Simulation summary

Within GGA-PBEsol, CoRu3La2 in R-3m is found to have a bulk modulus B0 of 150 GPa.

Within r²SCAN, δ-WC (+1.5% (11-20) biaxial strain) is found to have a length of lattice vector a of 2.939 Å, a cell parameter along the c axis of 2.878 Å, a density of 15.28 g/cm^3, a nearest-neighbor distance averaged over all atoms of 2.213 Å, a d_min(C–first shell) of 2.213 Å and a maximum distance from C to its first-shell neighbors of 2.228 Å. In the lab, unstrained WC (α, hexagonal, P-6m2) shows a density of 15.7 g/cm³ (293 K). In the lab, unstrained WC (δ-WC, hexagonal, P-6m2) shows a = 2.906, c = 2.839 Å (298 K).

Within DFT-LDA, K2Na2HgAs2 in R-3m is found to have a bulk modulus B0 of 22 GPa.

Within r²SCAN+D3(BJ), BiYOS2 in Ima2 is found to have a one-third of the trace of the high-frequency dielectric tensor of 8.311 and a mean long-wavelength refractive index of 2.883.

Within GGA-PBEsol, Al3Cu4Ti in I4/mmm is found to have an E_f of -0.23 eV/atom.

In2Zn4YLaMg2 in C222 was studied in r²SCAN+SOC, where its DOS near EF (about ±0.4 eV) equals 0.476 states/eV per atom and its ΔE_mix vs. I-4m2 MgLaZn2In and I-4m2 MgYZn2In equals 3.220 meV/atom.

ZnLuLi in P-62m was studied in MS-B86bl, where its DOS near EF (about ±0.4 eV) equals 0.792 states/eV per atom.

Within HSE, NaCsS in P4/nmm is found to have a computed E_gap of 3.49 eV.

CdRuSrBaO6 in Cm was studied in AM05, where its net magnetic moment μ equals 0.20 μ_B/atom.

InK3P2 in Ibam was studied in r²SCAN+D4+SOC, where its E_f equals -0.51 eV/atom.

Within DFT-LDA, ScSrSb in I4/mmm is found to have a DOS near EF (about ±0.2 eV) of 1.319 states/eV per atom.

B2 AlRu in Pm-3m ([001]–[110] shear strain: +1.5%) was studied in optB88-vdW, where its DOS near EF (about ±0.2 eV) equals 0.815 states/eV per atom, its Fermi velocity averaged over the Fermi surface equals 5.454 10⁵ m/s, its strain-induced change in total energy equals 1.098 meV/atom and its shear stress equals 1.720 GPa.